Simulation summary

| Compound | Symmetry | Case | Method | Remark | Specific surface energy [J m-2] |
|---|---|---|---|---|---|
| MgCoAlO4 (211) surface | P4_122, tetragonal | NM calculation | DFT-r2SCAN | may be polar | 2.13 |
| PbGa2S4 (011) surface | Fddd, orthorhombic | - | r²SCAN+rVV10 | - | 0.51 |
| Sc3Mo4N8 (10-12) surface | P6_3/mmc, hexagonal | - | DFT-r2SCAN | - | 1.97 |
| ThB4O8 (11-2) surface | C2/m, monoclinic | - | DFT-r2SCAN | - | 0.80 |